CoPtNi2Al4 in I4/mmm (-1.5% biaxial strain in the (001) plane, other dimensions held) was studied in DFT (PBE), where its nearest-neighbor distance averaged over all atoms equals 2.526 angstrom, its shortest Co–neighbor distance in the first coordination shell equals 2.526 angstrom and its largest Co–ligand distance in the first coordination shell equals 2.526 angstrom.

trigonal BiSn2Co7Ag2 in P3m1 was studied in SevenNet-0 (machine-learned potential), where its ΔEf equals 0.29 eV atom⁻¹.

hexagonal CrScC2 in P6_3/mmc was studied in DFT (PBEsol), where its computed VBM–CBM gap equals 0.00 eV.

Within rev-vdW-DF2, trigonal ScGe2SbTe5 in P3m1 (-3% biaxial strain in (0001), no Poisson relaxation) (remark: doubtful: the gap is so narrow that the bands may be crossed or inverted) is found to have a computed direct band gap of 0.296 eV.

Within r2SCAN meta-GGA, TiSiC2 in P63mc (-2% biaxial strain in the (0001) plane) is found to have a CBM effective mass of 0.37 m_e.

tetragonal TiCaBaO4 in I4mm (ε_biax = +0.8% in the (100) plane) was studied in MACE-MPA-0 (machine-learned potential), where its ΔE vs. the undeformed cell equals 1.018 meV/atom and its mean biaxial stress (tension positive) equals 1.395 GPa.

Within DFT (PBEsol), triclinic AlMnO3 in P-1 is found to have a net magnetic moment μ of 0.00 μ_B/atom.

Within GFN1-xTB (tight binding), InGaP2 in P3m1 (-2.4% biaxial strain in the (0001) plane) is found to have a ΔE vs. the undeformed cell of 12.92 meV/atom and a mean biaxial stress (tension positive) of -3.696 GPa.